Relaxed structures from a DFT study of an As vacancy near the interface of Al2O3 on As-terminated GaAs(001)

They can include metastable forms and reference structures, such as a clean host or a free molecule. Learned potentials proposed many of the starting structures, and made any amorphous part.

A periodic cell (Al56As55Ga48H4O78, charge +3), relaxed in r2SCAN:
241
Lattice="11.3358 0 0 0 11.3358 0 -0.0883 -0.3394 31.3893" pbc="T T T"
As 10.104 4.024 0.234
As 3.567 3.546 0.291
As 1.094 6.542 0.318
As 0.821 0.397 0.394
H 11.258 5.26 0.445
As 7.456 7.324 0.365
As 10.268 10.027 0.583
As 4.788 10.154 0.744
As 6.493 0.58 0.939
Ga 8.437 5.413 1.589
Ga 11.236 2.466 1.742
Ga 2.67 5.279 1.734
Ga 5.295 2.664 1.762
Ga 11.313 8.072 1.838
Ga 5.808 8.2 1.917
Ga 2.703 11.018 1.913
Ga 8.504 10.932 2.098
As 6.997 3.948 3.039
As 4.152 6.77 3.107
As 1.305 3.873 3.24
As 9.803 6.721 3.217
As 4.069 1.164 3.315
As 9.85 1.177 3.317
As 1.383 9.489 3.282
As 7.08 9.545 3.485
Ga 5.591 5.357 4.518
Ga 8.356 2.597 4.635
Ga 11.219 5.299 4.628
Ga 2.688 2.54 4.739
Ga 2.774 8.084 4.69
Ga 5.548 11.046 4.689
Ga 11.282 10.983 4.654
Ga 8.493 8.092 4.781
As 4.189 3.976 6.02
As 1.315 1.064 6.1
As 7.006 1.111 6.06
As 9.798 3.946 6.086
As 1.278 6.717 6.086
As 6.982 6.692 6.067
As 4.158 9.572 6.065
As 9.887 9.579 6.108
Ga 5.566 2.525 7.429
Ga 11.219 2.489 7.474
Ga 2.732 5.326 7.455
Ga 8.426 5.369 7.525
Ga 5.629 8.193 7.451
Ga 2.738 10.977 7.494
Ga 8.435 10.995 7.487
Ga 11.2 8.135 7.578
As 4.168 1.112 8.841
As 4.151 6.809 8.842
As 9.843 1.073 8.905
As 1.313 3.917 8.871
As 7.048 3.874 8.879
As 1.35 9.538 8.907
As 7.018 9.576 8.904
As 9.674 6.81 9.056
Ga 5.334 5.095 10.005
Ga 5.599 11.048 10.236
Ga 8.42 2.446 10.343
Ga 2.729 2.48 10.269
Ga 11.239 5.373 10.273
Ga 11.238 10.93 10.288
Ga 2.78 8.188 10.356
Ga 8.075 8.127 10.65
As 1.382 0.992 11.651
As 7.081 1.006 11.739
As 4.195 3.886 11.71
As 9.852 3.921 11.681
As 1.385 6.693 11.702
As 9.813 9.526 11.725
As 4.301 9.577 11.663
Ga 6.086 8.146 12.673
Ga -0.029 2.44 13.014
Ga 5.729 2.525 13.063
Ga 11.268 8.102 13.063
Ga 2.888 10.992 13.098
Ga 2.851 5.356 13.155
Ga 8.544 10.973 13.233
Ga 8.723 5.073 13.501
As 4.534 6.841 14.254
As 4.285 1.185 14.44
As 1.411 3.782 14.405
As 1.435 9.481 14.378
As 10.004 1.083 14.537
As 7.065 9.499 14.532
As 7.044 3.83 14.687
As 9.976 6.758 14.684
Ga 3.011 8.183 15.704
Ga 5.689 11.107 15.834
Ga -0.019 5.041 15.928
Ga 5.533 5.358 15.947
Ga 0.213 10.983 15.85
Ga 2.849 2.501 15.956
Ga 8.611 2.39 16.101
Ga 8.498 8.212 16.099
As 2.053 6.132 16.856
As 9.76 9.997 17.098
As 3.759 10.172 17.099
As 1.926 0.601 17.349
As 3.767 4.384 17.357
As 7.097 0.961 17.477
As 10.184 3.592 17.491
As 7.068 6.678 17.483
H 6.032 2.066 17.652
H 1.696 6.572 18.251
Al 8.719 5.192 18.567
Al 10.048 9.83 19.422
Al 4.26 10.231 19.471
O 9.749 6.094 19.666
Al 6.4 7.371 19.714
O 10.906 8.313 19.941
O 5.071 8.7 19.993
O 5.337 0.26 20.062
O 8.201 4.304 20.109
O 8.417 10.113 20.083
O 2.588 10.285 20.136
O 2.738 1.954 20.241
O 2.238 7.457 20.21
Al 7.275 0.087 20.315
Al 1.495 0.542 20.419
O 5.484 3.218 20.394
O 5.14 6.228 20.434
Al 1.202 9.048 20.373
O 0.078 10.635 20.39
O 8.255 1.57 20.538
Al 4.454 1.761 20.561
O 0.27 1.933 20.59
O 0.365 4.608 20.591
Al 3.947 7.52 20.69
Al 7.252 3.044 20.788
O 2.852 4.656 20.777
Al 1.556 5.883 20.782
O 7.753 7.722 20.777
Al 1.544 3.241 20.91
Al 9.898 4.732 20.898
Al 9.604 7.398 20.895
Al 4.602 4.667 21.114
Al 9.992 1.633 21.267
Al 7.876 9.189 21.874
O 9.698 3.244 22.042
O 9.742 6.031 22.144
O 9.616 8.876 22.134
O 7.217 10.876 22.114
O 1.08 9.034 22.151
O 1.791 0.585 22.273
O 4.411 1.666 22.33
O 3.772 7.685 22.426
Al 10.946 10.093 22.38
O 10.153 0.374 22.481
O 1.33 6.347 22.494
O 7.015 2.885 22.567
O 4.847 4.489 22.836
O 1.491 3.417 22.859
O 4.153 10.209 22.949
Al 3.423 0.361 23.021
Al 2.08 7.891 23.009
O 6.688 8.483 23.167
Al 4.945 8.771 23.261
Al 5.453 2.594 23.424
Al 8.573 3.035 23.394
Al 1.357 1.774 23.545
Al 7.512 0.195 23.747
Al 1.319 5.028 23.672
Al 9.533 5.913 23.862
O 8.641 1.522 24.214
O 11.213 10.307 24.183
O 6.012 0.911 24.354
O 8.499 4.484 24.351
Al 10.05 0.383 24.505
O 2.747 1.113 24.492
O 8.758 7.359 24.458
O -0.028 1.781 24.581
Al 4.608 5.03 24.568
O 11.1 5.34 24.614
O 2.767 5.576 24.565
O 8.66 10.385 24.557
O 2.066 8.452 24.671
Al 6.739 7.634 24.822
O 4.986 3.303 24.945
O 4.929 8.207 24.937
O 6.282 5.902 25.014
Al 9.118 8.86 25.339
Al 0.784 9.491 25.394
Al 7.498 4.857 25.812
Al 3.494 8.973 25.803
Al 5.612 0.343 25.986
O 4.248 10.572 25.951
Al 2.853 0.514 26.174
Al -0.006 1.963 26.346
Al 2.731 6.017 26.341
O 7.577 8.477 26.275
O 10.731 8.725 26.292
Al 10.82 5.108 26.419
O 1.905 10.321 26.404
O 10.307 0.512 26.501
O 4.135 5.008 26.486
O 8.986 5.569 26.613
Al 4.736 3.364 26.715
O 4.462 1.498 26.838
O 1.7 1.836 26.831
O 6.988 0.036 26.924
O 10.641 3.453 26.947
O 1.127 5.608 26.935
O 6.569 3.817 26.972
O 3.165 7.654 26.969
Al 7.717 8.366 28.002
Al 11.117 8.673 28.102
Al 10.322 0.316 28.267
O 3.751 3.124 28.438
Al 8.831 5.604 28.387
O 7.441 6.7 28.538
Al 6.936 0.106 28.636
Al 1.743 2.347 28.566
O 9.411 8.592 28.629
Al 4.445 1.369 28.736
Al 6.827 3.536 28.73
O 10.546 5.485 28.672
O 1.032 7.596 28.693
O 0.182 10.334 28.676
O 11.168 1.775 28.772
Al 1.045 5.721 28.846
Al 2.956 7.687 28.76
Al 10.559 3.533 28.919
O 8.527 3.943 28.919
O 5.137 -0.266 28.996
O 6.241 1.902 29.006
O 8.796 0.023 29.127
O 2.658 0.874 29.093
O 1.064 3.887 29.114
O 2.894 5.882 29.109
O 7.115 9.513 29.232
O 4.84 7.769 29.299
O 5.672 4.822 29.414
O 2.928 9.407 29.385
Al 1.742 10.73 29.548
Al 3.902 4.47 29.633
Al 4.742 9.526 29.737
Al 6.093 6.54 29.753
Al 8.806 9.731 29.942
H 6.781 0.4 30.872

A periodic cell (Al56As55Ga48H4O78, charge +3), relaxed in r2SCAN:
241
Lattice="11.3358 0 0 0 11.3358 0 -0.0883 -0.3394 31.3893" pbc="T T T"
As 10.127 4.053 0.236
As 3.581 3.566 0.296
As 1.118 6.57 0.319
As 0.842 0.423 0.391
H 11.28 5.288 0.436
As 7.487 7.362 0.358
As 10.289 10.05 0.579
As 4.811 10.183 0.742
As 6.517 0.607 0.934
Ga 8.466 5.45 1.592
Ga 11.271 2.503 1.742
Ga 2.696 5.31 1.734
Ga 5.32 2.692 1.761
Ga 0.004 8.102 1.839
Ga 5.847 8.243 1.919
Ga 2.732 11.055 1.91
Ga 8.531 10.962 2.094
As 7.025 3.981 3.033
As 4.202 6.795 3.091
As 9.834 6.754 3.225
As 4.098 1.2 3.323
As 9.88 1.21 3.306
As 1.337 3.907 3.251
As 1.418 9.52 3.274
As 7.104 9.597 3.499
Ga 5.619 5.379 4.526
Ga 8.391 2.634 4.623
Ga 11.254 5.337 4.642
Ga -0.012 11.028 4.636
Ga 2.842 8.125 4.658
Ga 5.586 11.112 4.722
Ga 2.731 2.585 4.755
Ga 8.512 8.125 4.777
As 1.351 1.1 6.101
As 7.017 1.226 6.096
As 4.234 4.005 6.054
As 9.823 3.968 6.088
As 1.398 6.727 6.053
As 7.007 6.719 6.068
As 4.194 9.612 6.068
As 9.919 9.625 6.076
Ga 0.012 8.194 7.438
Ga 8.473 11.087 7.427
Ga 11.251 2.519 7.479
Ga 8.383 5.324 7.524
Ga 2.821 5.361 7.52
Ga 5.595 8.163 7.455
Ga 2.79 11.033 7.498
Ga 5.625 2.664 7.566
As 9.903 6.737 8.839
As 7.008 9.647 8.812
As 4.231 1.13 8.879
As 9.844 1.129 8.909
As 1.368 3.919 8.879
As 4.225 6.794 8.938
As 1.366 9.599 8.879
As 6.975 4.1 9.087
Ga 8.702 8.446 10.008
Ga 2.824 2.545 10.3
Ga 8.392 2.527 10.313
Ga -0.023 5.348 10.309
Ga 2.775 8.209 10.29
Ga 5.626 11.044 10.309
Ga 11.292 11.014 10.272
Ga 5.693 5.73 10.652
As 1.427 1.032 11.657
As 7.078 1.057 11.743
As 9.849 3.929 11.689
As 4.259 3.994 11.702
As 1.424 6.697 11.707
As 4.272 9.541 11.667
As 9.889 9.575 11.745
Ga 5.747 7.795 12.681
Ga 11.256 2.393 13.013
Ga 5.656 2.541 13.067
Ga 11.275 8.037 13.075
Ga 2.859 10.952 13.111
Ga 2.788 5.257 13.191
Ga 8.429 10.921 13.206
Ga 8.66 5.042 13.501
As 4.26 1.139 14.44
As 1.347 3.709 14.432
As 4.328 6.759 14.422
As 6.975 9.318 14.395
As 1.388 9.45 14.405
As 9.928 1.019 14.507
As 6.989 3.8 14.712
As 9.94 6.712 14.678
Ga 2.866 8.142 15.843
Ga 0.139 10.952 15.848
Ga 5.655 10.979 15.762
Ga 11.25 4.97 15.937
Ga 2.81 2.439 15.968
Ga 5.472 5.296 16.02
Ga 8.543 2.327 16.089
Ga 8.439 8.172 16.053
As 1.945 6.04 16.954
As 9.686 9.954 17.085
As 3.712 10.142 17.11
As 1.864 0.557 17.354
As 7.053 0.842 17.43
As 3.697 4.301 17.412
As 10.111 3.526 17.494
As 7.033 6.649 17.483
H 5.943 1.911 17.574
H 1.497 6.35 18.362
Al 8.687 5.167 18.567
Al 10.032 9.806 19.41
Al 4.247 10.22 19.475
O 9.733 6.074 19.651
Al 6.388 7.359 19.713
O 10.898 8.294 19.933
O 5.065 8.692 19.994
O 5.323 0.25 20.062
O 8.177 4.299 20.118
O 8.406 10.097 20.086
O 2.577 10.278 20.14
O 2.725 1.941 20.234
O 2.234 7.455 20.206
Al 7.258 0.069 20.309
Al 1.48 0.53 20.409
O 5.472 3.205 20.389
O 5.127 6.217 20.43
Al 1.192 9.036 20.368
O 0.063 10.619 20.374
O 8.236 1.556 20.518
Al 4.44 1.751 20.557
O 0.257 1.92 20.583
O 0.353 4.595 20.585
Al 3.939 7.512 20.689
Al 7.237 3.03 20.788
O 2.84 4.645 20.776
Al 1.545 5.875 20.763
O 7.745 7.707 20.77
Al 1.532 3.23 20.904
Al 9.886 4.717 20.89
Al 9.594 7.38 20.884
Al 4.59 4.655 21.109
Al 9.977 1.618 21.254
Al 7.87 9.178 21.866
O 9.684 3.228 22.031
O 9.734 6.018 22.134
O 9.609 8.86 22.127
O 1.068 9.026 22.146
O 7.206 10.866 22.11
O 1.777 0.575 22.268
O 4.399 1.658 22.327
O 3.766 7.677 22.425
Al 10.933 10.081 22.374
O 10.139 0.362 22.471
O 1.323 6.339 22.48
O 7.006 2.869 22.565
O 4.841 4.478 22.83
O 1.482 3.408 22.852
Al 3.409 0.352 23.014
Al 2.072 7.882 23.002
O 4.142 10.201 22.952
O 6.682 8.474 23.16
Al 4.939 8.765 23.257
Al 5.444 2.581 23.422
Al 8.565 3.026 23.389
Al 1.348 1.766 23.538
Al 7.505 0.187 23.742
Al 1.316 5.022 23.659
Al 9.528 5.907 23.853
O 8.634 1.513 24.21
O 11.204 10.298 24.178
O 6.005 0.903 24.35
O 8.496 4.477 24.344
Al 10.041 0.375 24.501
O 2.738 1.107 24.486
O 8.757 7.353 24.453
O -0.037 1.772 24.575
Al 4.605 5.024 24.561
O 11.097 5.334 24.603
O 2.763 5.572 24.554
O 8.653 10.379 24.553
O 2.06 8.443 24.665
Al 6.735 7.631 24.818
O 4.988 3.299 24.942
O 4.926 8.206 24.935
O 6.28 5.899 25.006
Al 9.117 8.853 25.334
Al 0.78 9.484 25.387
Al 7.497 4.856 25.806
Al 3.489 8.974 25.797
Al 5.61 0.341 25.985
O 4.245 10.571 25.953
Al 2.85 0.512 26.169
Al -0.01 1.96 26.339
Al 2.73 6.021 26.33
O 7.577 8.472 26.272
O 10.728 8.722 26.29
Al 10.82 5.106 26.407
O 1.903 10.316 26.394
O 10.304 0.51 26.503
O 4.132 5.008 26.476
O 8.987 5.566 26.607
Al 4.737 3.366 26.713
O 4.46 1.498 26.834
O 1.695 1.831 26.828
O 6.988 0.036 26.921
O 10.644 3.452 26.942
O 1.125 5.612 26.925
O 6.569 3.822 26.971
O 3.167 7.655 26.965
Al 7.72 8.369 27.998
Al 11.12 8.677 28.1
Al 10.323 0.317 28.27
O 3.762 3.13 28.435
Al 8.835 5.605 28.381
O 7.447 6.703 28.537
Al 6.94 0.109 28.632
Al 1.736 2.345 28.562
O 9.414 8.598 28.629
Al 4.448 1.374 28.731
Al 6.83 3.541 28.728
O 10.55 5.488 28.67
O 1.035 7.599 28.687
O 0.188 10.338 28.676
O 11.167 1.778 28.776
Al 1.049 5.723 28.832
Al 2.96 7.689 28.757
Al 10.562 3.539 28.917
O 8.531 3.945 28.917
O 5.141 -0.261 28.993
O 6.245 1.906 29.001
O 8.797 0.022 29.128
O 2.661 0.88 29.09
O 1.068 3.891 29.107
O 2.897 5.884 29.101
O 7.114 9.515 29.229
O 4.845 7.771 29.304
O 5.681 4.831 29.419
O 2.935 9.411 29.385
Al 1.749 10.734 29.547
Al 3.909 4.477 29.629
Al 4.751 9.53 29.735
Al 6.104 6.549 29.757
Al 8.805 9.729 29.947
H 6.801 0.43 30.866

A periodic cell (Al56As55Ga48H4O78, charge +2, net moment 1 μB), relaxed in r2SCAN:
241
Lattice="11.3358 0 0 0 11.3358 0 -0.0883 -0.3394 31.3893" pbc="T T T"
As 9.622 3.465 0.055
As 3.622 3.521 0.283
As 1.114 6.528 0.277
As 7.532 7.301 0.326
As 0.867 0.401 0.385
H 0.047 5.475 0.527
As 10.32 10.025 0.566
As 4.852 10.15 0.745
As 6.558 0.587 0.926
Ga 8.571 5.278 1.391
Ga 11.161 2.516 1.621
Ga 2.695 5.272 1.694
Ga 5.372 2.672 1.752
Ga 0.034 8.071 1.81
Ga 5.893 8.177 1.883
Ga 2.754 11.017 1.884
Ga 8.571 10.947 2.081
As 7.066 3.968 3.003
As 4.226 6.74 3.054
As 9.837 6.681 3.122
As 1.31 3.85 3.161
As 4.118 1.164 3.289
As 9.935 1.165 3.301
As 1.437 9.487 3.254
As 7.142 9.543 3.456
Ga 5.632 5.315 4.479
Ga 11.26 5.295 4.548
Ga 8.409 2.581 4.564
Ga 2.865 8.076 4.611
Ga 0.006 10.978 4.626
Ga 2.702 2.538 4.677
Ga 8.559 8.055 4.704
Ga 5.597 11.037 4.652
As 7.047 1.124 6.018
As 4.214 3.943 6.003
As 9.85 3.927 6.033
As 1.384 6.687 5.997
As 7.023 6.683 6.011
As 4.207 9.566 6.038
As 1.369 1.057 6.087
As 9.947 9.555 6.06
Ga 5.596 2.497 7.418
Ga 11.262 2.484 7.441
Ga 2.774 5.3 7.437
Ga 8.432 5.321 7.432
Ga 0.043 8.147 7.437
Ga 5.654 8.143 7.393
Ga 8.5 11.026 7.398
Ga 2.802 10.977 7.476
As 9.904 6.708 8.837
As 4.187 6.794 8.838
As 7.028 9.61 8.812
As 4.229 1.068 8.878
As 9.871 1.082 8.888
As 1.351 3.892 8.872
As 7.066 3.877 8.863
As 1.417 9.542 8.904
Ga 5.379 5.103 10.033
Ga 8.702 8.404 10.033
Ga 2.768 2.459 10.268
Ga 8.469 2.491 10.331
Ga 11.27 5.293 10.314
Ga -0.02 10.979 10.257
Ga 5.647 10.997 10.311
Ga 2.835 8.171 10.363
As 1.388 1.023 11.685
As 7.079 1.063 11.74
As 4.189 3.91 11.719
As 9.705 4.056 11.746
As 1.379 6.703 11.7
As 4.424 9.437 11.739
As 9.882 9.581 11.746
Ga 11.202 2.498 12.997
Ga 6.067 7.812 12.982
Ga 5.705 2.564 13.098
Ga 11.256 8.065 13.102
Ga 2.927 10.94 13.082
Ga 2.795 5.343 13.167
Ga 8.141 5.609 13.167
Ga 8.454 10.965 13.207
As 4.243 1.195 14.437
As 1.341 3.784 14.403
As 1.412 9.494 14.386
As 9.91 1.095 14.517
As 4.341 6.809 14.455
As 9.841 6.731 14.607
As 7.017 9.506 14.58
As 6.995 3.954 14.651
Ga 0.207 11.075 15.781
Ga 11.19 5.049 15.86
Ga 2.867 8.196 15.861
Ga 5.635 11.139 15.854
Ga 2.782 2.512 15.952
Ga 8.519 2.49 16.031
Ga 5.421 5.291 16.036
Ga 8.45 8.164 16.076
As 1.889 6.112 16.945
As 9.992 9.743 17.088
As 3.711 10.209 17.142
As 1.871 0.627 17.366
As 7.082 1.001 17.445
As 3.622 4.364 17.438
As 10.118 3.605 17.465
As 7.02 6.669 17.514
H 6.03 2.088 17.685
H 1.425 6.427 18.348
Al 8.697 5.208 18.595
Al 10.053 9.862 19.465
Al 4.255 10.263 19.509
O 9.732 6.116 19.691
Al 6.388 7.402 19.739
O 10.902 8.335 19.961
O 5.06 8.727 20.016
O 8.42 10.169 20.023
O 5.347 0.291 20.084
O 8.194 4.325 20.143
O 2.232 7.482 20.233
O 2.582 10.316 20.168
O 2.732 1.972 20.265
Al 7.276 0.102 20.359
O 5.478 3.247 20.418
Al 1.202 9.069 20.403
O 0.081 10.66 20.403
Al 1.488 0.568 20.459
O 5.13 6.256 20.463
O 8.241 1.594 20.563
Al 4.451 1.789 20.588
O 0.262 1.958 20.614
O 0.354 4.628 20.617
Al 3.937 7.548 20.72
Al 7.244 3.068 20.824
O 2.845 4.677 20.815
Al 1.549 5.904 20.805
O 7.743 7.766 20.8
Al 1.536 3.264 20.95
Al 9.888 4.759 20.934
Al 9.596 7.422 20.919
Al 4.595 4.695 21.151
Al 9.985 1.66 21.297
Al 7.856 9.175 21.959
O 9.688 3.267 22.071
O 9.608 8.91 22.138
O 7.235 10.875 22.136
O 9.731 6.06 22.176
O 1.065 9.051 22.176
O 1.781 0.609 22.303
O 4.405 1.692 22.353
Al 10.94 10.119 22.421
O 10.149 0.395 22.496
O 1.316 6.361 22.518
O 3.752 7.708 22.454
O 7.011 2.899 22.598
O 1.482 3.435 22.891
O 4.852 4.522 22.864
O 4.176 10.241 22.913
Al 3.42 0.379 23.043
Al 2.061 7.901 23.041
O 6.664 8.49 23.201
Al 4.92 8.794 23.296
Al 8.569 3.057 23.432
Al 5.449 2.605 23.457
Al 1.352 1.794 23.591
Al 1.308 5.049 23.715
Al 7.52 0.212 23.775
Al 9.531 5.933 23.907
O 8.642 1.537 24.239
O 11.215 10.334 24.211
O 6.014 0.926 24.367
O 8.487 4.507 24.375
O 2.75 1.123 24.511
O 8.752 7.393 24.463
Al 10.052 0.405 24.566
O -0.032 1.799 24.624
Al 4.598 5.048 24.605
O 2.758 5.604 24.594
O 8.661 10.395 24.57
O 11.095 5.361 24.652
O 2.055 8.483 24.69
Al 6.718 7.65 24.862
O 4.948 3.31 24.96
O 6.279 5.919 25.042
O 4.91 8.226 24.963
Al 9.109 8.873 25.372
Al 0.777 9.515 25.429
Al 3.474 8.999 25.84
Al 7.498 4.879 25.853
O 4.251 10.589 25.942
Al 5.613 0.358 26.007
Al 2.86 0.541 26.202
O 7.562 8.504 26.288
O 10.723 8.742 26.311
Al -0.016 1.983 26.41
Al 2.729 6.025 26.39
O 1.919 10.337 26.425
O 10.305 0.506 26.511
O 4.143 5.028 26.497
Al 10.818 5.116 26.487
O 8.988 5.618 26.618
Al 4.728 3.376 26.738
O 4.462 1.506 26.849
O 1.711 1.868 26.828
O 6.994 0.046 26.932
O 10.61 3.464 26.972
O 6.554 3.819 26.974
O 1.132 5.606 26.969
O 3.161 7.671 26.988
Al 7.701 8.386 28.017
Al 11.11 8.669 28.131
Al 10.327 0.306 28.284
O 3.752 3.14 28.436
Al 8.833 5.646 28.399
O 7.416 6.719 28.511
Al 6.941 0.127 28.65
Al 1.734 2.358 28.575
O 9.399 8.59 28.638
O 11.202 1.765 28.726
Al 6.817 3.556 28.746
O 10.548 5.507 28.68
O 1.038 7.609 28.702
O 0.189 10.329 28.678
Al 4.445 1.384 28.757
Al 2.958 7.695 28.782
O 8.488 4.007 28.885
Al 1.044 5.728 28.906
O 5.14 -0.253 28.995
O 6.236 1.916 29.003
O 8.8 0.006 29.122
O 2.661 0.88 29.078
Al 10.539 3.529 29.064
O 2.908 5.885 29.09
O 1.061 3.888 29.156
O 7.101 9.525 29.247
O 4.842 7.775 29.308
O 5.662 4.84 29.413
O 2.944 9.419 29.39
Al 3.902 4.479 29.641
Al 1.751 10.734 29.557
Al 4.763 9.534 29.743
Al 6.1 6.551 29.756
Al 8.797 9.725 29.968
H 6.843 0.418 30.86

A periodic cell (Al56As55Ga48H4O78, charge -2, net moment 1 μB), relaxed in r2SCAN:
241
Lattice="11.3358 0 0 0 11.3358 0 -0.0883 -0.3394 31.3893" pbc="T T T"
As 9.564 3.469 0.212
As 3.624 3.572 0.278
As 1.141 6.587 0.309
As 7.515 7.341 0.337
As 0.852 0.432 0.401
H 0.07 5.53 0.524
As 10.296 10.051 0.568
As 4.833 10.176 0.745
As 6.543 0.616 0.937
Ga 8.529 5.34 1.497
Ga 11.158 2.534 1.739
Ga 2.7 5.303 1.736
Ga 5.355 2.711 1.784
Ga 0.019 8.099 1.856
Ga 5.87 8.205 1.91
Ga 2.734 11.044 1.915
Ga 8.552 10.964 2.111
As 7.035 4.001 3.06
As 4.22 6.766 3.098
As 1.312 3.886 3.211
As 9.82 6.721 3.176
As 4.104 1.19 3.312
As 1.421 9.515 3.29
As 9.908 1.167 3.361
As 7.12 9.562 3.485
Ga 8.383 2.603 4.641
Ga 11.242 5.321 4.624
Ga 5.62 5.355 4.573
Ga 2.699 2.559 4.743
Ga 2.843 8.097 4.674
Ga 11.316 10.982 4.705
Ga 5.581 11.06 4.715
Ga 8.516 8.075 4.784
As 1.359 6.711 6.048
As 1.352 1.075 6.132
As 7.019 1.152 6.073
As 4.199 3.97 6.058
As 9.822 3.956 6.094
As 7.006 6.703 6.109
As 4.197 9.576 6.088
As 9.912 9.567 6.12
Ga 5.597 2.547 7.515
Ga 11.239 2.501 7.514
Ga 2.766 5.34 7.516
Ga -0.02 8.135 7.528
Ga 5.62 8.169 7.535
Ga 2.785 10.987 7.544
Ga 8.447 11.026 7.487
Ga 8.421 5.331 7.579
As 4.207 1.095 8.915
As 9.847 1.088 8.937
As 1.34 3.907 8.916
As 4.16 6.765 8.919
As 1.378 9.552 8.936
As 7.042 9.622 8.9
As 6.978 3.939 8.979
As 9.84 6.788 8.95
Ga 2.761 2.477 10.348
Ga 11.257 5.339 10.346
Ga 11.282 10.968 10.34
Ga 8.411 2.499 10.37
Ga 5.535 5.379 10.426
Ga 2.826 8.2 10.414
Ga 8.409 8.226 10.42
Ga 5.594 10.983 10.371
As 1.389 1.009 11.72
As 7.069 1.038 11.786
As 4.154 3.902 11.75
As 9.789 3.972 11.769
As 1.389 6.691 11.755
Ga 7.081 6.695 11.762
As 4.378 9.451 11.817
As 9.876 9.596 11.778
Ga 11.228 2.438 13.053
Ga 5.669 2.541 13.121
Ga 11.248 8.065 13.13
Ga 2.902 10.912 13.119
Ga 2.833 5.341 13.273
Ga 8.42 10.905 13.304
Ga 8.402 5.342 13.398
As 4.464 6.88 14.347
As 6.9 9.329 14.439
As 4.274 1.127 14.502
As 1.353 3.742 14.467
As 1.4 9.456 14.465
As 9.934 1.057 14.561
As 9.935 6.717 14.749
As 7.005 3.827 14.756
Ga 2.925 8.088 15.817
Ga 5.716 10.986 15.828
Ga 0.122 10.939 15.895
Ga 2.811 2.443 15.99
Ga 11.257 5.001 15.973
Ga 5.404 5.308 15.972
Ga 8.466 8.271 16.049
Ga 8.529 2.369 16.129
As 1.972 5.999 17.069
As 3.717 10.133 17.125
As 9.571 10.142 17.128
As 1.87 0.553 17.4
As 10.089 3.572 17.547
As 3.72 4.268 17.457
As 7.017 6.69 17.472
As 7.038 0.911 17.553
H 5.909 1.965 17.743
H 1.45 6.145 18.515
Al 8.663 5.234 18.558
Al 10.066 9.842 19.37
Al 4.262 10.263 19.453
O 9.738 6.126 19.642
Al 6.415 7.398 19.683
O 10.932 8.331 19.945
O 5.105 8.752 20.017
O 5.298 0.295 20.08
O 8.455 10.149 20.122
Al 7.287 0.141 20.18
O 2.736 2.009 20.241
O 8.169 4.373 20.154
O 2.279 7.534 20.204
O 2.609 10.32 20.169
Al 1.503 0.576 20.342
O 5.484 3.259 20.416
O 5.146 6.268 20.446
Al 1.227 9.088 20.359
O 0.085 10.654 20.389
O 8.258 1.619 20.549
Al 4.449 1.803 20.543
O 0.273 1.963 20.594
O 0.359 4.638 20.591
Al 1.559 5.933 20.663
Al 3.975 7.575 20.687
Al 7.248 3.083 20.799
O 2.85 4.696 20.77
O 7.756 7.761 20.767
Al 1.542 3.283 20.889
Al 9.89 4.764 20.863
Al 9.6 7.431 20.868
Al 4.595 4.711 21.106
Al 9.988 1.667 21.253
Al 7.891 9.264 21.814
O 9.707 3.28 22.042
O 9.737 6.065 22.116
O 9.618 8.894 22.13
O 1.09 9.069 22.14
O 7.196 10.93 22.078
O 1.807 0.612 22.241
O 4.413 1.714 22.326
Al 10.946 10.114 22.327
O 1.361 6.381 22.418
O 3.794 7.727 22.427
O 10.139 0.388 22.454
O 7.015 2.947 22.585
O 1.502 3.451 22.844
O 4.835 4.545 22.839
Al 3.428 0.398 22.995
Al 2.091 7.916 22.971
O 4.154 10.245 23.009
O 6.705 8.532 23.159
Al 4.965 8.809 23.255
Al 5.448 2.642 23.423
Al 8.584 3.086 23.395
Al 1.377 1.801 23.497
Al 1.337 5.082 23.606
Al 7.497 0.24 23.702
Al 9.544 5.97 23.827
O 11.179 10.291 24.149
O 8.642 1.556 24.183
O 6.012 0.958 24.35
Al 10.04 0.393 24.442
O 8.531 4.537 24.36
O 2.756 1.153 24.472
O -0.013 1.735 24.505
O 11.13 5.437 24.543
O 8.768 7.401 24.451
O 8.638 10.429 24.533
Al 4.607 5.08 24.577
O 2.746 5.613 24.566
O 2.062 8.467 24.641
Al 6.758 7.678 24.808
O 4.981 3.348 24.944
O 4.939 8.234 24.931
O 6.315 5.944 25.021
Al 9.129 8.912 25.314
Al 0.779 9.509 25.356
Al 7.547 4.918 25.839
Al 3.486 9.009 25.776
Al 5.607 0.384 25.98
O 4.253 10.6 25.954
Al 2.853 0.553 26.159
Al -0.018 1.983 26.255
Al 10.844 5.099 26.321
O 7.591 8.529 26.259
O 10.732 8.771 26.28
O 1.909 10.348 26.346
Al 2.701 6.044 26.358
O 10.308 0.534 26.479
O 4.137 5.067 26.462
O 9.056 5.638 26.636
Al 4.747 3.418 26.722
O 10.638 3.467 26.693
O 4.445 1.534 26.816
O 1.666 1.842 26.821
O 6.976 0.08 26.924
O 3.144 7.696 26.948
O 6.582 3.874 26.965
O 1.086 5.642 26.961
Al 7.733 8.409 27.988
Al 11.121 8.743 28.094
Al 10.304 0.389 28.254
O 3.826 3.196 28.401
Al 8.874 5.635 28.415
O 7.459 6.741 28.505
Al 6.924 0.159 28.64
Al 1.596 2.346 28.561
O 9.418 8.648 28.617
Al 4.425 1.435 28.73
Al 6.814 3.591 28.743
O 1.02 7.647 28.674
Al 2.946 7.729 28.744
O 0.19 10.41 28.651
O 11.11 1.866 28.786
O 8.491 4.008 28.924
O 10.538 5.474 28.892
Al 1.022 5.754 28.902
O 5.117 -0.211 28.995
O 6.235 1.946 28.981
O 2.892 5.917 29.049
O 8.787 0.052 29.103
O 2.627 0.939 29.074
O 1.074 3.907 29.2
O 7.107 9.553 29.209
O 4.837 7.813 29.279
Al 10.532 3.595 29.401
O 5.669 4.893 29.399
O 2.925 9.454 29.366
Al 3.904 4.515 29.623
Al 1.738 10.778 29.577
Al 6.117 6.598 29.744
Al 4.741 9.571 29.739
Al 8.796 9.77 29.952
H 6.842 0.43 30.868
